Calculated properties

We ran r2SCAN+U on trigonal MnCsF4 (P3) and found that its computed band gap is 2.15 eV.

When orthorhombic NiCr4B4H (Imm2) is calculated with DFT (r2SCAN), the density is 6.39 g/cm³, the cohesive energy is 4.87 eV/atom and the states at Fermi level is 0.44 per eV per atom.

We ran r2SCAN+rVV10 on orthorhombic MgEuF4 (Cmc2_1) (remark: the magnetic order is undecided) and found that its magnetic moment is 1.17 μB/atom.

We ran DFT (r2SCAN) on monoclinic VAlLiN3 (Cc) and found that its computed least direct gap is 2.39 eV.